Formula & Space group & Theory & Energy of a vacancy of O in a face [eV] \\
\hline
K16CoMo7O32 & Pm & r2SCAN+U & 0.06 \\